Relaxed structures from a DFT study of interstitial O near the interface of amorphous HfO2 on amorphous InGaZn4O7

They can include metastable forms and reference structures, such as a clean host or a free molecule. Learned potentials proposed many of the starting structures, and made any amorphous part.

A periodic cell (Ga11Hf40In11O158Zn44, charge +1, net moment 1 μB), relaxed in r2SCAN:
264
Lattice="11 0 0 0 11 0 0 0 26.5684" pbc="T T T"
O 4.354 8.614 0.238
O 10.964 7.097 0.545
O 2.946 6.471 0.695
O 9.729 9.457 0.844
In 1.435 2.463 0.881
O 6.785 8.851 0.896
Zn 7.406 7.01 1.089
Zn 0.173 10.745 1.062
O 6.193 5.5 1.303
Zn 5.946 1.736 1.425
O 1.274 4.435 1.491
O 1.869 9.945 1.504
O 5.193 10.933 1.528
Zn 2.835 8.328 1.56
In 7.981 10.414 1.581
Zn 4.446 5.968 1.979
O 10.86 1.499 2.057
Zn 3.346 0.023 2.177
Zn 10.194 7.879 2.189
O 7.803 1.357 2.287
O 5.332 3.222 2.442
O 2.626 1.813 2.484
Zn 5.563 9.033 2.499
O 8.874 4.053 2.68
Zn 6.898 4.291 2.695
Ga 9.29 2.293 2.78
O 8.454 7.197 2.759
O 4.244 7.737 2.913
Zn 1.482 5.127 3.243
O 3.466 5.36 3.613
O 0.125 6.466 3.649
O 7.051 9.882 3.563
Zn 0.991 1.793 3.737
In 3.748 3.167 3.728
O 10.265 9.133 3.902
O 3.994 10.547 4.019
In 9.039 5.659 4.112
Zn 5.803 0.176 4.366
O 9.951 1.833 4.524
O 1.728 3.478 4.451
Zn 8.233 8.669 4.488
O 7.067 4.848 4.598
Ga 3.611 6.978 4.643
O 2.193 8.316 4.558
Zn 10.158 10.897 4.733
Ga 0.409 7.914 4.768
O 5.07 2.033 4.989
O 1.268 0.255 5.099
Ga 2.74 9.989 5.171
Zn 6.397 3.33 5.499
O 8.282 7.151 5.66
O 5.052 7.342 5.732
Zn 1.057 4.659 5.918
O 10.054 4.929 5.856
Zn 9.576 3.035 6.111
Zn 6.532 6.109 6.094
O 8.893 10.334 6.098
O 2.401 6.071 6.239
O 6.017 10.818 6.367
Ga 1.189 1.33 6.641
O 0.101 7.906 6.574
Zn 4.689 1.288 6.739
O 7.782 2.388 6.731
Zn 5.371 8.957 6.741
Ga 7.701 0.469 6.93
O 0.474 2.978 6.93
O 5.354 4.469 6.872
O 3.296 9.452 6.886
In 9.471 6.549 7.325
O 2.868 1.103 7.374
Zn 10.222 9.542 7.382
Zn 3.722 5.283 7.479
Zn 2.001 7.657 7.546
O 0.076 0.304 7.698
O 7.628 5.508 7.964
O 6.357 8.331 8.345
In 6.582 3.638 8.425
O 5.235 1.997 8.486
Ga 2.673 10.448 8.46
O 7.707 0.255 8.744
Zn 0.65 3.877 8.722
O 10.693 5.559 8.735
O 3.488 6.894 8.833
O 9.41 8.371 8.755
O 1.444 9.095 8.821
O 2.614 4.141 8.872
Zn 3.327 2.351 9.194
Ga 0.236 0.924 9.437
Zn 4.64 8.349 9.441
Zn 5.755 0.527 9.61
In 6.742 6.453 9.6
O 4.199 10.242 9.588
O 2.045 0.776 9.81
O 10.678 2.597 9.817
In 7.719 9.335 9.799
O 5.343 4.891 10.017
In 10.954 8.941 10.321
Zn 8.271 1.353 10.426
O 7.37 3.118 10.409
In 3.285 5.51 10.44
O 10.104 10.878 10.386
Ga 10.283 5.916 10.468
O 8.43 6.123 10.88
O 6.053 7.991 10.852
O 4.07 2.102 11.032
O 0.548 7.105 11.078
O 6.908 10.982 11.092
Zn 5.572 3.355 11.359
O 8.941 8.864 11.506
In 3.327 10.992 11.518
Zn 8.411 4.273 11.646
O 10.412 4.558 11.734
Zn 10.767 2.635 11.773
O 1.583 9.802 11.92
O 2.279 4.599 12.069
O 3.707 6.891 12.094
Zn 2.067 7.963 12.182
Zn 9.406 10.632 12.244
O 9.08 1.608 12.295
Zn 2.743 2.677 12.397
Zn 8.29 7.386 12.552
Ga 5.166 7.954 12.558
O 4.703 9.741 12.58
Zn 6.371 10.785 12.938
O 1.015 1.838 12.979
Zn 0.557 5.468 13.072
O 5.139 4.018 13.155
O 6.53 7.035 13.426
O 3.709 0.951 13.452
O 8.173 4.12 13.574
Zn 3.489 5.147 13.581
Zn 1.04 10.881 13.687
O 6.539 1.62 13.778
O 1.375 7.142 13.788
Ga 8.268 2.286 13.863
O 9.537 6.683 13.895
O 10.201 9.993 13.881
Zn 6.47 5.091 13.989
Zn 10.735 8.144 14.333
O 7.15 9.599 14.287
O 2.949 3.224 14.408
O 10.928 4.297 14.649
Zn 4.065 10.274 14.597
Hf 4.803 2.244 14.666
O 4.5 8.236 14.743
O 2.167 9.744 14.889
Hf 1.129 2.714 14.985
O 9.309 1.547 15.19
Hf 9.276 5.281 15.358
O 3.113 5.782 15.398
Hf 2.562 7.738 15.433
Hf 8.729 10.349 15.365
Hf 6.484 7.861 15.533
O 0.978 0.881 15.61
O 7.255 5.915 15.621
O 4.75 0.706 16.024
O 5.118 3.788 16.013
O 8.453 8.373 16.127
O 8.197 3.78 16.249
O 0.626 7.97 16.177
O 7.514 0.486 16.534
O 10.233 10.036 16.627
O 1.819 3.34 16.823
Hf 1.295 10.31 16.874
O 5.354 6.582 17.023
O 5.857 9.116 17.021
Hf 3.389 4.645 17.06
Hf 8.716 2.075 17.23
O 9.805 6.056 17.155
O 2.877 8.804 17.206
Hf 6.585 4.733 17.371
Hf 10.065 8.077 17.463
Hf 5.834 0.077 17.657
O 1.928 0.727 18.1
O 10.234 3.529 18.088
Hf 4.432 7.936 18.205
O 10.148 1.059 18.314
O 2.945 6.22 18.264
O 7.247 2.893 18.35
Hf 0.901 2.338 18.535
O 4.861 4.264 18.475
O 0.275 9.448 18.684
O 7.654 5.828 18.751
O 8.722 8.711 18.929
O 7.508 0.318 18.997
O 4.723 9.894 18.98
O 5.086 1.508 19.218
Hf 9.525 5.113 19.181
O 2.294 3.8 19.264
O 0.323 6.909 19.377
Hf 9.373 10.632 19.575
O 5.635 7.437 19.828
Hf 4.172 3.248 20.075
Hf 1.875 5.705 20.055
Hf 7.189 1.991 20.311
Hf 7.647 7.711 20.288
O 8.607 3.675 20.439
Hf 1.044 8.771 20.38
O 2.809 7.635 20.502
O 2.376 10.321 20.54
O 0.604 2.021 20.558
Hf 4.339 10.991 20.553
O 10.937 4.683 20.736
O 8.972 1.135 20.873
O 9.019 6.454 20.867
O 5.889 3.438 21.096
O 3.619 5.088 21.128
O 10.867 10.373 21.112
O 3.306 1.68 21.187
O 8.332 9.541 21.331
O 6.162 0.509 21.418
Hf 9.975 2.747 21.604
Hf 4.666 7.455 21.64
Hf 1.567 0.697 21.819
O 4.689 9.48 21.918
O 10.899 8.04 22.11
O 6.692 7.978 22.16
O 1.438 6.047 22.263
Hf 10.289 5.918 22.358
O 7.83 2.524 22.709
O 5.617 5.898 22.689
Hf 6.592 10.061 22.73
Hf 6.636 4.128 22.894
Hf 9.789 9.937 22.886
O 10.882 1.266 23.014
O 1.716 9.765 23.014
O 1.951 3.497 23.087
Hf 3.235 4.928 23.144
O 10.328 3.963 23.241
O 8.27 5.601 23.276
O 3.513 7.25 23.339
Hf 1.479 7.763 23.502
O 8.229 0.002 23.604
O 4.747 3.527 23.67
O 2.368 1.091 23.773
O 8.689 8.41 23.906
Hf 7.046 7.09 24.104
O 5.71 0.583 24.165
Hf 0.756 2.631 24.405
O 10.91 6.72 24.465
O 5.914 8.838 24.507
O 10.818 9.614 24.697
Hf 7.462 1.569 24.77
Hf 4.073 1.922 24.812
O 7.377 3.744 24.92
Zn 9.191 4.569 24.89
O 2.465 5.71 24.9
Hf 1.846 10.479 24.991
O 9.566 1.951 25.089
O 5.561 6.129 25.281
O 2.178 8.466 25.292
Hf 3.886 7.209 25.513
O 3.674 0.059 25.739
O 2.534 2.915 25.715
O 10.99 4.086 25.726
Hf 9.821 8.09 25.652
O 8.259 6.773 25.856
O 0.81 0.914 26.035
Hf 5.515 10.124 26.097
O 5.541 2.431 26.154
Zn 6.044 4.409 26.234
O 7.285 0.176 26.26
O 9.037 2.162 26.291
Hf 1.12 5.624 26.452

A periodic cell (Ga11Hf40In11O158Zn44, charge +2), relaxed in r2SCAN:
264
Lattice="11 0 0 0 11 0 0 0 26.5684" pbc="T T T"
O 4.345 8.595 0.229
O 10.954 7.109 0.551
O 2.936 6.471 0.687
In 1.418 2.491 0.872
O 9.71 9.466 0.857
O 6.728 8.865 0.96
Zn 0.133 10.782 1.033
Zn 7.37 7.035 1.121
O 6.175 5.498 1.311
Zn 5.939 1.738 1.427
O 1.858 9.971 1.409
O 1.261 4.459 1.485
Zn 2.812 8.341 1.531
O 5.166 10.952 1.527
In 7.966 10.41 1.613
Zn 4.425 5.987 1.981
O 10.854 1.52 2.054
Zn 3.313 0.043 2.153
Zn 10.173 7.89 2.193
O 7.791 1.367 2.283
O 2.614 1.833 2.476
O 5.332 3.219 2.459
Zn 5.517 9.069 2.562
O 8.857 4.066 2.68
Zn 6.888 4.297 2.704
Ga 9.278 2.304 2.776
O 8.433 7.212 2.772
O 4.202 7.751 2.909
Zn 1.464 5.144 3.238
O 3.454 5.368 3.612
O 0.106 6.481 3.649
O 7.03 9.906 3.593
Zn 0.977 1.809 3.733
In 3.727 3.183 3.73
O 10.245 9.147 3.909
O 3.982 10.544 3.994
In 9.027 5.674 4.117
Zn 5.779 0.207 4.379
O 1.708 3.495 4.446
O 9.935 1.845 4.521
Zn 8.217 8.697 4.525
O 7.057 4.853 4.603
Ga 3.586 6.986 4.65
O 2.173 8.331 4.561
Zn 10.147 10.912 4.734
Ga 0.391 7.928 4.771
O 5.045 2.048 4.995
O 1.263 0.271 5.092
Ga 2.731 10.002 5.164
Zn 6.386 3.334 5.504
O 8.259 7.158 5.67
O 5.044 7.357 5.72
Zn 1.042 4.671 5.917
O 10.039 4.941 5.858
Zn 9.564 3.045 6.11
Zn 6.516 6.117 6.099
O 8.877 10.338 6.096
O 2.393 6.082 6.237
O 5.999 10.834 6.376
Ga 1.179 1.342 6.636
O 0.085 7.911 6.577
O 7.768 2.397 6.731
Zn 5.359 8.965 6.742
Zn 4.675 1.305 6.751
Ga 7.689 0.478 6.928
O 0.462 2.989 6.928
O 5.346 4.484 6.873
O 3.292 9.469 6.878
In 9.458 6.555 7.331
O 2.854 1.117 7.377
Zn 10.211 9.55 7.38
Zn 3.707 5.289 7.482
Zn 1.987 7.662 7.546
O 0.069 0.309 7.691
O 7.614 5.518 7.971
O 6.348 8.338 8.35
In 6.576 3.65 8.431
O 5.219 2.015 8.499
Ga 2.665 10.457 8.452
O 7.7 0.264 8.742
Zn 0.638 3.881 8.721
O 10.685 5.566 8.736
O 3.479 6.9 8.833
O 9.4 8.377 8.755
O 1.441 9.102 8.819
O 2.604 4.148 8.875
Zn 3.312 2.359 9.201
Ga 0.228 0.928 9.431
Zn 4.63 8.355 9.439
Zn 5.755 0.53 9.596
In 6.733 6.463 9.611
O 4.193 10.251 9.586
O 2.038 0.784 9.81
O 10.666 2.599 9.814
In 7.715 9.343 9.799
O 5.337 4.898 10.023
In 10.947 8.94 10.312
Zn 8.27 1.359 10.425
O 7.364 3.122 10.412
In 3.279 5.517 10.439
O 10.102 10.877 10.382
Ga 10.279 5.919 10.469
O 8.425 6.128 10.884
O 6.036 8.005 10.859
O 4.058 2.107 11.048
O 0.545 7.11 11.078
O 6.901 10.988 11.085
Zn 5.572 3.362 11.362
O 8.936 8.87 11.508
In 3.318 10.992 11.502
Zn 8.41 4.275 11.644
O 10.412 4.559 11.732
Zn 10.764 2.635 11.77
O 1.586 9.804 11.924
O 2.284 4.597 12.07
O 3.704 6.894 12.104
Zn 2.057 7.962 12.183
Zn 9.42 10.633 12.243
O 9.079 1.605 12.294
Zn 2.741 2.679 12.403
Zn 8.293 7.391 12.554
Ga 5.162 7.956 12.569
O 4.711 9.761 12.593
Zn 6.402 10.787 12.933
O 1.014 1.84 12.976
Zn 0.557 5.462 13.072
O 5.143 4.02 13.161
O 6.532 7.038 13.431
O 3.679 0.938 13.461
O 8.179 4.119 13.573
Zn 3.497 5.154 13.578
Zn 1.05 10.88 13.686
O 6.538 1.622 13.775
O 1.377 7.132 13.791
Ga 8.271 2.286 13.861
O 9.539 6.681 13.893
O 10.211 9.991 13.882
Zn 6.48 5.094 13.986
Zn 10.737 8.141 14.325
O 7.159 9.598 14.286
O 2.956 3.211 14.391
O 10.935 4.291 14.648
Zn 4.077 10.264 14.575
Hf 4.814 2.253 14.677
O 4.503 8.244 14.731
O 2.182 9.737 14.882
Hf 1.129 2.706 14.985
O 9.318 1.547 15.185
Hf 9.284 5.277 15.354
O 3.125 5.775 15.401
Hf 2.563 7.729 15.434
Hf 8.739 10.351 15.363
Hf 6.502 7.859 15.534
O 0.984 0.87 15.604
O 7.264 5.912 15.622
O 4.757 0.687 16
O 5.122 3.775 16.02
O 8.461 8.372 16.126
O 8.205 3.779 16.247
O 0.632 7.98 16.171
O 7.52 0.489 16.527
O 10.235 10.037 16.634
O 1.839 3.33 16.812
Hf 1.305 10.301 16.874
O 5.361 6.58 17.017
O 5.864 9.113 17.016
Hf 3.398 4.646 17.076
O 9.819 6.053 17.149
Hf 8.727 2.074 17.225
O 2.887 8.797 17.202
Hf 6.6 4.734 17.375
Hf 10.073 8.071 17.464
Hf 5.843 0.073 17.651
O 1.94 0.72 18.095
O 10.25 3.528 18.081
Hf 4.445 7.935 18.202
O 10.158 1.057 18.314
O 7.252 2.885 18.342
O 2.953 6.223 18.27
Hf 0.914 2.332 18.53
O 4.875 4.265 18.479
O 0.291 9.439 18.676
O 7.673 5.826 18.751
O 8.738 8.698 18.935
O 7.516 0.308 18.991
O 4.734 9.89 18.976
O 5.098 1.503 19.213
Hf 9.547 5.113 19.18
O 2.309 3.798 19.251
O 0.322 6.896 19.374
Hf 9.381 10.623 19.573
O 5.647 7.434 19.827
Hf 4.182 3.24 20.073
Hf 1.881 5.697 20.062
Hf 7.202 1.987 20.297
Hf 7.658 7.703 20.294
O 8.626 3.661 20.418
Hf 1.056 8.763 20.374
O 2.81 7.623 20.521
O 2.392 10.309 20.547
O 0.621 2.009 20.551
Hf 4.356 10.984 20.554
O 10.951 4.68 20.736
O 8.979 1.127 20.87
O 9.013 6.433 20.895
O 5.902 3.428 21.096
O 3.63 5.075 21.128
O 10.88 10.363 21.105
O 3.321 1.671 21.186
O 8.343 9.542 21.331
O 6.179 0.508 21.419
Hf 9.991 2.739 21.588
Hf 4.683 7.444 21.641
Hf 1.582 0.686 21.819
O 4.706 9.474 21.92
O 10.922 8.027 22.105
O 6.706 7.976 22.163
O 1.45 6.025 22.271
Hf 10.299 5.918 22.375
O 7.865 2.538 22.709
O 5.652 5.888 22.673
Hf 6.607 10.056 22.728
Hf 6.626 4.107 22.896
Hf 9.816 9.924 22.885
O 10.894 1.251 23.003
O 1.709 9.759 23.029
O 1.974 3.463 23.071
Hf 3.234 4.906 23.14
O 10.38 3.949 23.221
O 8.298 5.559 23.338
O 3.534 7.236 23.341
Hf 1.502 7.75 23.495
O 8.253 10.989 23.624
O 4.758 3.514 23.672
O 2.379 1.071 23.779
O 8.733 8.379 23.866
Hf 7.07 7.089 24.112
O 5.723 0.575 24.169
Hf 0.786 2.6 24.406
O 10.932 6.719 24.477
O 5.936 8.829 24.514
O 10.811 9.641 24.721
Hf 7.482 1.529 24.786
Hf 4.081 1.904 24.811
Zn 9.225 4.386 24.825
O 2.475 5.692 24.896
O 9.573 2.084 25.015
O 7.386 3.695 24.95
Hf 1.845 10.464 25.014
O 5.571 6.101 25.274
O 2.18 8.445 25.29
Hf 3.895 7.181 25.504
O 3.68 0.051 25.742
O 2.556 2.9 25.715
O 0.02 4.065 25.733
Hf 9.828 8.099 25.657
O 8.2 6.904 25.896
O 0.801 0.937 26.013
Hf 5.504 10.101 26.106
O 5.547 2.437 26.165
Zn 6.043 4.401 26.242
O 7.263 0.148 26.285
O 9.084 1.931 26.258
Hf 1.11 5.643 26.438

A periodic cell (Ga11Hf40In11O158Zn44, net moment 2 μB), relaxed in r2SCAN:
264
Lattice="11 0 0 0 11 0 0 0 26.5684" pbc="T T T"
O 4.478 8.626 0.095
O 9.613 9.709 0.253
O 10.948 7.231 0.587
O 2.967 6.547 0.65
In 1.39 2.628 0.816
O 6.84 9.037 0.922
Zn 0.059 10.838 1.022
Zn 7.394 7.169 1.104
O 1.909 10.063 1.086
O 6.187 5.63 1.317
Zn 2.887 8.456 1.334
Zn 6 1.778 1.386
O 5.135 0.022 1.468
O 1.318 4.595 1.467
In 8.137 10.509 1.622
O 10.817 1.742 1.928
Zn 4.41 6.047 1.93
Zn 3.285 0.13 2.049
O 7.772 1.463 2.32
Zn 10.24 8.017 2.272
O 2.56 1.895 2.433
O 5.318 3.272 2.432
Zn 5.555 9.234 2.45
O 8.826 4.192 2.64
Ga 9.259 2.432 2.731
Zn 6.852 4.376 2.691
O 10.078 10.083 2.651
O 8.472 7.334 2.783
O 4.248 7.885 2.777
Zn 1.491 5.205 3.242
O 3.478 5.483 3.617
O 7.009 9.963 3.612
Zn 0.925 1.876 3.678
In 3.705 3.221 3.683
O 0.119 6.504 3.68
O 3.92 10.604 3.921
In 8.996 5.737 4.117
Zn 5.728 0.238 4.368
O 9.936 1.926 4.446
O 1.708 3.548 4.428
Ga 3.719 7.176 4.46
Zn 8.113 8.652 4.475
Zn 10.037 10.922 4.521
O 7.01 4.911 4.589
O 2.204 8.339 4.585
O 10.16 8.945 4.568
O 1.24 0.326 5.032
O 4.992 2.093 4.984
Ga 0.514 7.741 4.986
Ga 2.697 10.071 5.132
Zn 6.311 3.399 5.485
O 8.182 7.166 5.71
O 5.033 7.449 5.684
Zn 0.961 4.604 5.939
O 9.972 4.949 5.853
Zn 9.491 3.042 6.052
Zn 6.456 6.156 6.108
O 8.915 10.629 6.124
O 2.188 6.012 6.41
O 5.962 10.896 6.367
Ga 1.135 1.31 6.612
Zn 4.604 1.327 6.735
O 7.694 2.494 6.738
O 0.095 7.832 6.764
Zn 5.301 9.042 6.767
O 3.297 9.629 6.844
Ga 7.617 0.585 6.945
O 0.346 2.921 6.928
O 5.312 4.545 6.879
Zn 10.091 9.556 7.248
O 2.805 1.22 7.404
In 9.398 6.535 7.357
Zn 3.632 5.25 7.456
O 0.274 0.121 7.744
Zn 1.859 7.472 7.774
O 7.585 5.524 8.015
O 6.294 8.358 8.345
In 6.546 3.664 8.428
Ga 2.6 10.461 8.44
O 5.206 2.035 8.473
Zn 0.603 3.856 8.709
O 9.338 8.421 8.718
O 7.654 0.304 8.751
O 10.654 5.549 8.753
O 2.557 4.128 8.906
O 3.506 6.848 8.865
O 1.575 8.989 8.982
Zn 3.286 2.342 9.193
Ga 0.231 0.895 9.435
Zn 4.576 8.371 9.449
Zn 5.706 0.566 9.614
In 6.689 6.468 9.632
O 4.174 10.269 9.567
O 2.027 0.765 9.846
O 10.635 2.559 9.794
In 7.656 9.362 9.784
O 5.335 4.872 10.048
In 10.894 8.917 10.257
Zn 8.252 1.352 10.424
O 7.355 3.113 10.414
O 10.08 10.859 10.37
In 3.289 5.471 10.459
Ga 10.248 5.893 10.486
O 8.399 6.11 10.894
O 6.004 8.003 10.86
O 4.07 2.087 11.022
O 0.485 7.109 11.09
O 6.871 10.991 11.089
Zn 5.571 3.327 11.368
O 8.895 8.859 11.481
In 3.313 10.967 11.508
Zn 8.389 4.256 11.645
O 10.398 4.525 11.73
Zn 10.758 2.604 11.756
O 1.572 9.801 11.952
O 2.27 4.573 12.082
O 3.683 6.873 12.103
Zn 2.034 7.954 12.154
Zn 9.403 10.605 12.23
O 9.075 1.58 12.29
Zn 2.745 2.647 12.392
Zn 8.279 7.384 12.547
Ga 5.136 7.935 12.583
O 4.688 9.729 12.59
Zn 6.363 10.767 12.933
O 1.011 1.826 12.965
Zn 0.567 5.432 13.058
O 5.136 3.999 13.163
O 3.715 0.945 13.442
O 6.526 7.008 13.416
O 8.174 4.093 13.573
Zn 3.48 5.123 13.597
Zn 1.041 10.854 13.674
O 6.54 1.603 13.777
O 1.384 7.107 13.775
Ga 8.271 2.26 13.86
O 9.533 6.66 13.874
O 10.196 9.962 13.867
Zn 6.471 5.069 13.988
Zn 10.742 8.113 14.305
O 7.152 9.573 14.27
O 2.954 3.204 14.4
O 10.938 4.27 14.632
Zn 4.067 10.26 14.584
Hf 4.806 2.23 14.665
O 4.508 8.194 14.718
O 2.186 9.717 14.884
Hf 1.135 2.687 14.974
O 9.324 1.526 15.18
Hf 9.283 5.251 15.333
O 3.122 5.749 15.423
Hf 2.573 7.704 15.419
Hf 8.732 10.321 15.351
Hf 6.498 7.833 15.519
O 0.977 0.847 15.578
O 7.267 5.885 15.612
O 4.754 0.682 16.011
O 5.133 3.761 16.03
O 0.635 7.956 16.144
O 8.459 8.343 16.104
O 8.214 3.755 16.243
O 7.519 0.474 16.507
O 10.226 10.01 16.618
O 1.843 3.3 16.806
Hf 1.3 10.271 16.842
O 5.393 6.563 17.022
O 5.863 9.1 16.988
Hf 3.41 4.606 17.089
O 9.822 6.021 17.117
Hf 8.738 2.049 17.221
O 2.89 8.758 17.197
Hf 6.62 4.717 17.381
Hf 10.08 8.03 17.44
Hf 5.846 0.061 17.638
O 1.955 0.684 18.055
O 10.275 3.511 18.069
Hf 4.461 7.911 18.194
O 10.179 1.034 18.291
O 7.265 2.872 18.338
O 2.976 6.195 18.273
Hf 0.934 2.292 18.511
O 4.905 4.255 18.495
O 0.307 9.393 18.632
O 7.716 5.818 18.768
O 8.753 8.648 18.912
O 7.542 0.304 18.963
O 4.764 9.861 18.964
O 5.099 1.479 19.194
O 2.349 3.772 19.225
Hf 9.609 5.094 19.189
O 0.315 6.834 19.313
Hf 9.392 10.59 19.543
O 5.659 7.39 19.81
Hf 4.21 3.216 20.086
Hf 1.889 5.663 20.055
Hf 7.248 1.975 20.293
Hf 7.682 7.625 20.269
Hf 1.112 8.753 20.321
O 8.687 3.618 20.385
O 0.68 1.976 20.52
O 2.827 7.578 20.512
O 2.422 10.306 20.497
Hf 4.383 10.956 20.544
O 0.003 4.658 20.724
O 9.015 1.098 20.849
O 9.015 6.374 20.979
O 10.93 10.336 21.042
O 5.936 3.396 21.095
O 3.373 1.644 21.221
O 3.628 5.031 21.153
O 8.365 9.504 21.26
O 6.205 0.505 21.403
Hf 10.066 2.718 21.558
Hf 4.713 7.369 21.638
Hf 1.627 0.658 21.848
O 4.746 9.43 21.876
O 0.009 8.014 22.02
O 6.731 7.965 22.128
O 1.454 5.997 22.292
Hf 10.315 5.888 22.474
O 5.784 5.865 22.613
O 7.903 2.524 22.701
Hf 6.629 10.02 22.683
Hf 9.879 9.819 22.774
O 10.888 1.173 22.936
Hf 6.572 4.043 22.946
O 1.848 3.336 23.031
O 1.906 9.754 22.989
Hf 3.048 4.785 23.139
O 10.381 3.941 23.178
O 3.577 7.239 23.337
O 8.29 5.389 23.519
Hf 1.544 7.809 23.468
O 4.67 3.495 23.601
O 8.326 10.833 23.592
O 8.868 8.197 23.703
O 2.354 1.031 23.815
Hf 7.139 7.06 24.062
O 5.79 0.613 24.194
Hf 0.629 2.469 24.465
O 0.019 6.671 24.474
O 6.116 8.89 24.479
O 10.977 9.478 24.494
Hf 7.801 1.466 24.654
Hf 4.058 1.877 24.738
Zn 9.207 4.127 24.861
O 2.547 5.63 24.92
O 7.142 3.509 25.014
O 9.569 2.182 25.093
Hf 1.903 10.431 25.104
O 5.628 6.103 25.212
O 2.205 8.382 25.306
Hf 3.95 7.169 25.45
Hf 9.845 8.125 25.609
O 3.761 0.044 25.695
O 2.528 2.843 25.662
O 0.106 4.099 25.752
O 8.188 6.996 25.886
O 0.783 0.9 25.978
Hf 5.641 10.2 26.045
O 5.253 2.671 26.303
Zn 5.968 4.495 26.287
O 7.279 0.481 26.363
Hf 1.111 5.748 26.394
